Simulation summary

## MnAuTe4 (P2/m)
r²SCAN+rVV10 results
nearest neighbours (Au–Te): 2.70 Å
nearest neighbours (Mn–Te): 2.80 Å
nearest neighbours (Te–Te): 2.81 Å

## La2Co3 (Immm)
r2SCAN results
nearest neighbours (Co–Co): 2.38 Å
nearest neighbours (La–Co): 2.98 Å

## BaLaAu<sub>2</sub> (P2<sub>1</sub>/m, no. 11)
r2SCAN results
nearest neighbours (Au–Au): 3.00 Å
nearest neighbours (La–Au): 3.13 Å
nearest neighbours (Ba–Au): 3.26 Å

## Li<sub>3</sub>TiV<sub>3</sub>O<sub>8</sub> (C2/m, no. 12)
r²SCAN+U results
nearest neighbours (Ti–O): 1.95 Å
nearest neighbours (V–O): 2.00 Å
nearest neighbours (Li–O): 2.14 Å

## ScPdZn<sub>4</sub> (F-43m, no. 216)
r2SCAN results
nearest neighbours (Zn–Zn): 2.51 Å
nearest neighbours (Pd–Zn): 2.95 Å
nearest neighbours (Sc–Zn): 2.95 Å

## CaAc<sub>2</sub>HfO<sub>6</sub> (P2<sub>1</sub>/c, no. 14)
r2SCAN results
nearest neighbours (Hf–O): 2.08 Å
nearest neighbours (Ca–O): 2.32 Å
nearest neighbours (Ac–O): 2.48 Å

## Ca<sub>2</sub>Pt<sub>6</sub>BP (Pmmn, no. 59)
r2SCAN results
nearest neighbours (Pt–B): 2.09 Å
nearest neighbours (Pt–P): 2.31 Å
nearest neighbours (Ca–Pt): 2.97 Å

## Na<sub>2</sub>CaHfS<sub>4</sub> (P2/m, no. 10)
r2SCAN results
nearest neighbours (Hf–S): 2.53 Å
nearest neighbours (Ca–S): 2.77 Å
nearest neighbours (Na–S): 2.80 Å